Calculations on Sn₃Hf₅O in P6₃/mcm with r²SCAN yield a mean Bader basin volume (Hf) of 15.8 Å³, a mean Bader basin volume (Sn) of 26.8 Å³ and a mean Bader basin volume (O) of 11.7 Å³.
With HSE06, we obtain for C₉H₂₀Cl₂N₂O₅Pt in P1̄ a calculated least direct gap of 4.13 eV, a calculated band gap with spin-orbit coupling of 4.10 eV and a calculated least direct gap with spin-orbit coupling of 4.11 eV.
Calculations on Ge3SCl4 in Cc with r2SCAN+rVV10 yield an electron mass (along b) of 1.5 m_e, an electron mass (at 10° from the normal to the bc plane) of 1.7 m_e and an electron mass (at 10° from c) of 2.5 m_e.
With r2SCAN+rVV10 shifted to the HSE06 gap, we obtain for Tl2ThBr4Cl2 in C2/m an onset of direct absorption at 1 per μm of 4.51 eV, a calculated onset above band gap of 0.15 eV, an onset of direct absorption at 10 per μm of 4.98 eV, a direct absorption at 589 nm of 0.00 per μm and an efficiency of an ideal solar cell 0.5 μm thick by direct absorption of 0.0 %.
Calculations on RhSr₂TeO₆ in C2/m with r²SCAN yield an elastic constant (C44) of 86.9 GPa, an elastic constant (C55) of 32.8 GPa, an elastic constant (C66) of 26.3 GPa, an elastic constant (C15) of 2.7 GPa, an elastic constant (C25) of 8.4 GPa and an elastic constant (C35) of 37.3 GPa.
With HSE06, we obtain for TlBS₃ in Cc a calculated band gap of 2.5 eV.
Calculations on TaMnPd14 in P4/mmm with r²SCAN yield a mean Bader charge (Ta) of 1.69 e, a mean Bader charge (Mn) of 0.99 e and a mean Bader charge (Pd) of -0.19 e.
With r²SCAN, we obtain for SnCuPtNi in Pmmm an interband ε2 (3 eV) of 12 and an interband ε2 (5 eV) of 8.0.
With r²SCAN, we obtain for In₃Sc₂Y in P4/mmm a shear modulus of 21.9 GPa, a Young's modulus of 59.3 GPa, a Poisson ratio of 0.35, a density of 6.12 g/cm³, a hydrostatic bulk modulus of 67.8 GPa and a universal anisotropy index of 19.
Calculations on Ra2HoCu2CoO7 in Pmmm with r2SCAN+U yield an electron mass (along b) of 0.26 m_e, an electron mass (along a) of 1.9 m_e and an electron mass (along c) of 9.0 m_e.
With r²SCAN, we obtain for Sn₃AgHf₅ in P6₃/mcm a colour CIELAB (L*) of 75, a colour CIELAB (a*) of 1, a colour CIELAB (b*) of 3 and a colour CIELAB (C*) of 3.
Calculations on Sr₂N₂Br in C2/c with r²SCAN yield an electron mass (along b) of 0.45 m_e, an electron mass (at 7° from c) of 1.3 m_e and an electron mass (at 7° from the normal to the bc plane) of 11 m_e.
With r2SCAN+rVV10, we obtain for PaSrRb₂Te₄ in P2/m an electron density of states mass of 12 m_e, an effective density of conduction states at 300 K of 1.1e+21 per cm³, a distance to the next conduction band of its spin of 0.06 eV, a hole density of states mass of 17 m_e, an effective density of valence states at 300 K of 1.7e+21 per cm³ and a distance to the next valence band of its spin of 0.04 eV.
Calculations on AlCa₂Ba in P4mm with r²SCAN yield a magnetisation of 0.021 T and a spin polarisation at Fermi level of 13 %.
With r²SCAN, we obtain for NiCo in R3̄m a site moments (Co) of 1.96 μB and a site moments (Ni) of 0.77 μB. In experiments on NiCo (Fm-3m), the ordered moment is 1.8 μB (for Co, neutron diffraction) and the ordered moment is 0.6 μB (for Ni, neutron diffraction).
With r²SCAN, we obtain for NiScSi₂ in Cmcm an elastic constant (C11) of 193 GPa, an elastic constant (C12) of 99.4 GPa, an elastic constant (C13) of 79.2 GPa, an elastic constant (C22) of 226 GPa, an elastic constant (C23) of 141 GPa and an elastic constant (C33) of 238 GPa.
With r²SCAN, we obtain for lomonosovite (Na₅Ti₂Si₂O₁₃P) a formation energy of -2.8 eV per atom.
With r2SCAN+rVV10, we obtain for TlICl₂ in P6₃/mmc a distance to the next valence band of 0.00 eV.
Calculations on NaSi2N3 in Cmc21 with r²SCAN yield a mean Bader charge (Na) of 0.85 e, a mean Bader charge (Si) of 3.19 e and a mean Bader charge (N) of -2.41 e.
Calculations on AuScY₂O in P4/mmm with r²SCAN yield a net magnetic moment of 0.1 μB per atom.
With r²SCAN, we obtain for LiC₂O₂ in C2/m a bulk modulus of 44 GPa.
Calculations on PuBeBa₂S₅ in Cmc2₁ with r2SCAN+rVV10 yield a magnetisation of 0.21 T.
With r2SCAN+rVV10, we obtain for C₁₂H₁₁N₅O₂S in P1̄ a nearest neighbours (C–S) of 1.64 Å.
Calculations on Sr2LaYS4 in P2/m with r2SCAN+rVV10 yield an electrons per atom (filled shells, La 5d) of 2.2, an electrons per atom (filled shells, La 4f) of 0.2, a band centre from the Fermi level (filled shells, La 4f) of -3.22 eV, an electrons per atom (filled shells, Y 4d) of 2.0, an electrons per atom (filled shells, S 3p) of 4.9 and a band centre from the Fermi level (filled shells, S 3p) of -4.69 eV.
Calculations on Y₄CI₅ in C2/m with r2SCAN+rVV10 yield an elastic constant (C11) of 51.1 GPa, an elastic constant (C12) of 6.9 GPa, an elastic constant (C13) of 13.8 GPa, an elastic constant (C22) of 91.2 GPa, an elastic constant (C23) of 22.9 GPa and an elastic constant (C33) of 69.2 GPa.
With r²SCAN, we obtain for AuPtNbTa in P4mm a nearest neighbours (Ta–Pt) of 2.71 Å and a nearest neighbours (Nb–Au) of 2.78 Å.
With r²SCAN, we obtain for MgNiGe in Pnma an absorption of a small sphere in water (400 to 700 nm) of 20 μm²/μm³ and an absorption of a small sphere in water (700 to 1350 nm) of 4.9 μm²/μm³.
Calculations on Rb3NpSb3Se8 in R-3m with HSE06 yield a calculated least direct gap of 1.52 eV.
Calculations on CuIr₂La₂ in Immm with r²SCAN yield a mean Bader charge (La) of 1.41 e, a mean Bader charge (Ir) of -1.34 e and a mean Bader charge (Cu) of -0.14 e.
With r²SCAN, we obtain for Mo₁₀U₅B₂₄ in Pmmn a largest spin moment within a sphere of 1.61 μB and a best other order less best altermagnet of -20 meV per magnetic atom.
Calculations on Sc₆PtS₄ in Cmcm with r²SCAN yield a volume of 19 Å³ per atom.
Calculations on TiHgRb₂S₄ in Fddd with HSE06 yield a calculated band gap of 3.0 eV.